formula	symmetry	experiment	method	remark	heat of formation [eV/atom]
GeSb2Te4 (GST124)	I-4m2, #119	GeSb2Te4 (layered tetradymite-like, R-3m): formation enthalpy = -79.14 kJ/mol (298 K, silver-saturated, extrapolated from 455-505 K, EMF of galvanic cells)	AM05	-	0.0
Al4B4N7Sb	Pmm2, #25	-	DFT-LDA	doubtful: it includes the strain energy of another functional's geometry	-0.6
Mg4Sb2O	I4/mmm, #139	-	LAK	doubtful: it includes the strain energy of another functional's geometry	-1.0
In2GaAlO6	Cm, #8	-	MACE-MPA-0 (machine-learned potential)	-	-2.0
MgSnAs2	R3m	-	DFT-LDA	-	-0.2
Pb2ZrHfO6	P4/mmm, #123	-	GGA-PBE	-	-2.5
WP	P-6m2	-	revPBE	doubtful: it includes the strain energy of another functional's geometry	-0.4
Ga2AlP2As	P3m1	-	GGA-PBEsol	-	-0.4
Pb2HfTiO6	P4/mmm	-	SevenNet-l3i5 (machine-learned potential)	-	-2.4
Pt2Co3Ni3	P4mm	-	GGA-PBE	doubtful: it includes the strain energy of another functional's geometry	0.0
thortveitite (Sc2Si2O7)	C2/m	-	MACE-MPA-0 (machine-learned potential)	-	-3.3
InB5N4P2	Cm	-	DFT-LDA	doubtful: it includes the strain energy of another functional's geometry	-0.3